First-principles data

When a self-supporting film (orientation (110), thickness 1.14 nm) of WSi₂ in I4/mmm (5 atomic layers, with 5.6 O atoms/nm² adsorbed in an ordered layer on the top face, 300 K, current along [1-1-1]) is calculated with RPBE on rescaled r²SCAN geometries (remark: not checked against measurements), the ballistic conductance per width (Fermi level shifted by -0.2 eV) is 6.44 G₀/nm, the ballistic conductance per width (Fermi level shifted by -0.1 eV) is 6.06 G₀/nm, the ballistic conductance per width (Fermi level shifted by +0.1 eV) is 4.88 G₀/nm and the ballistic conductance per width (Fermi level shifted by +0.2 eV) is 4.68 G₀/nm.
We ran r2SCAN meta-GGA on an O atom (bonded to 4 In; 3.79 Å from the defect) at two interstitial H from a split H2 (charge 0; as one H on metal and a hydroxyl; the metals nearest to either H are In at 1.7 Å, In at 2.7 Å, In at 2.8 Å, In at 2.9 Å and In at 3.2 Å) in amorphous form of In₂O₃ (remark: such values missed their lab check; a learned potential made the glass; includes a lasting rearrangement of the glass; the sign means little, as η is near 1) and found that its quadrupole coupling C_Q of ¹⁷O is -2.43 MHz and its field-gradient asymmetry η is 0.91.
We ran r²SCAN ΔSCF on r²SCAN+rVV10 geometries on a Si atom (bonded to 3 H and N, and to O of the surface) of intact adsorbed trisilylamine on bare monoclinic ZrO2(-111) (coverage 0.75 per nm²) (remark: not checked against measurements; at best metastable, as a reacted form is lower) and found that its core-level Si 2p3/2 binding-energy shift (relative to Si bonded to 3 H and N in gaseous SiH3(NSi2H6)) is -1.46 eV, its initial-state part of the Si 2p3/2 shift (relative to Si bonded to 3 H and N in gaseous SiH3(NSi2H6)) is 0.17 eV and its final-state (screening) part of the Si 2p3/2 shift (relative to Si bonded to 3 H and N in gaseous SiH3(NSi2H6)) is -1.63 eV.
We ran r2SCAN meta-GGA on an O atom (bonded to 1 Ga and 2 Zn; 2.74 Å from the defect) at interstitial H (charge -1; as H on metal; nearest metals Ga at 1.6 Å, In at 2.1 Å, Zn at 2.9 Å, Zn at 3.4 Å and Zn at 3.4 Å) in amorphous In-Ga-Zn oxide (In:Ga:Zn = 1:2:1) (remark: not checked against measurements; a learned potential made the glass; usually not the lowest form at this charge; includes a lasting rearrangement of the glass; without the cell's charged background, about 0.2 eV higher per unit of positive charge; with the core hole its sign may differ) and found that its initial-state O 1s binding-energy shift (relative to its element's mean in the defect-free film) is -0.40 eV and its initial-state O 1s binding-energy shift (relative to the same atom without the defect) is 0.06 eV.
We ran DD-PBE0 on HSE06 geometries on S on C's site next to a vacancy of Si in 4H-SiC in P63mc (4H polytype, charge 0, spin 1, on the hexagonal site of C and the hexagonal site of Si, about Cs symmetry, nucleus: Si with 4 C at 1.83 to 1.91 Å, 1.83 Å from the atom with the most spin, mean of 2 alike, the higher in isotropic coupling's size of 2 such) and found that its net spin on the atom (in its Voronoi cell) is 0.011 electrons.
We ran harmonic transition-state theory on RPBE//rev-vdW-DF2 on the surface reaction SiCl₂OCH₃(a) → CH₃O(a) + SiCl₂(a) on ZrSi₂(021) terminated by Si (cell with c < a < b) and found that its log10 of the forward rate constant in s⁻¹ (200 °C) is -1.1, its log10 of the forward rate constant in s⁻¹ (300 °C) is 1.3, its log10 of the forward rate constant in s⁻¹ (400 °C) is 3.0 and its log10 of the backward rate constant in s⁻¹ (300 °C, per site at unit coverages) is -1.4.
We ran optB88-vdW//rev-vdW-DF2 on the reaction TaBr* → Ta* + Br* on Al-terminated Al3Ta(110) precovered with 17.9 Ta per nm² (1.4 nm² cell) (remark: this method puts whole depositions too far uphill) and found that its reaction energy (each species adsorbed separately) is -0.30 eV.
When the breaking of the Ta-O bond in a cluster model of Ta₂O₅, TaO(OH)₂-OTaO(OH)₂, on reaction with H₃PO₄ in the aqueous phase (3 further explicit waters, etchant at 1 mol/L, a path on which the metal first binds the new group) is calculated with PBE0-D3(BJ)/SMD//B3LYP-D4 (remark: this method missed its lab check; includes the metal's uptake of water; the metal may hold too few waters; forms with a further bridge, which can be much lower, were left out), the Gibbs energy of the first intermediate relative to the separated reactants (with the bond whole and a new group other than water on the metal, 25 °C) is -100.3 kJ/mol, the Gibbs energy of the second transition state relative to the separated reactants (H transfer, 25 °C) is -70.5 kJ/mol and the Gibbs energy of the third transition state relative to the separated reactants (Ta-O breaks, 25 °C) is -45.7 kJ/mol.
When Sc replacing Ti at the 180° (100) DW in tetragonal-phase BaTiO₃ (with a and b clamped to SrTiO3, charge -1, defect at (0.5, 0.5, 0.5) of the non-polar parent's cell, one defect per 65 Å² of wall) is calculated with r²SCAN on r²SCAN+rVV10 geometries (remark: not checked against measurements; uncorrected for its images' field, which can attract the wall), the binding energy to the wall (positive if they attract) is 0.031 eV and the size of its energy difference between the two domains is 0.000 eV.
When the gas-phase abstraction Cu(hfac)(vtms) + CH3 → Cu(Si(CH2)(CH3)2(CHCH2))(hfac) + CH4 (hfac: hexafluoroacetylacetonate, vtms: vinyltrimethylsilane, SiC5H12) is calculated with ωB97X-D3(BJ), the activation entropy at 298 K and 1 bar (from separated reactants, doublet path) is -151.0 J/(mol K) and the zero-point contribution to the activation enthalpy (from separated reactants, doublet path) is -1.4 kJ/mol.
When COOH adsorbed on the Ru(0001) surface precovered with 4.9 × 10^14 C₂H₅/cm² (1.02 nm² cell) is calculated with optB88-vdW//rev-vdW-DF2 (remark: the same calculation in rev-vdW-DF2 missed its lab check on clean surfaces; the layer has a lower arrangement that the search missed; the search may have missed a lower arrangement of the layer), the formation energy (against H2O(g), CH4(g) and H2(g)) is 0.94 eV and the change in adsorption energy from the clean surface (positive if weaker) is -0.02 eV.
When rupture of the Si–O linkage of Si(CH₂Cl)(CH₃)₂–OSiH₃ by aqueous HF accompanied by H₃O⁺, as a cluster model of a silylated oxide or low-k film (3 further explicit waters, etchant at 1 mol/L, its parts already together, direct path with no adduct) is calculated with ωB97M-V/SMD//B3LYP-D4 (remark: this method missed its lab check; the change with temperature is unreliable), the Gibbs energy barrier at 80 °C (largest rise from the reactants or any minimum reached first) is 92.1 kJ/mol and the log10 of the Eyring rate per bond in s⁻¹ (80 °C, 1 mol/L of preassociated etchant) is -0.8.